{"compound": "wurtzite aluminum nitride", "system": "Mn substitutional on Al, q = +2, spin state 2S = 2", "method": "r2SCAN", "displacement of Mn from the lattice site [Å]": 0.03}
{"compound": "4H-SiC", "space_group": "P63mc", "system": "Mn on Si's site, 4H polytype, quasi-cubic (k) Si site, charge +1, 2 unpaired electrons", "method": "r2SCAN", "displacement of Mn from the lattice site [Å]": 0.02}
{"compound": "zinc-blende GaAs", "space_group": "F-43m", "system": "Mn on Ga's site, charge -1, 5 unpaired electrons", "method": "r2SCAN", "displacement of Mn from the lattice site [Å]": 0.00}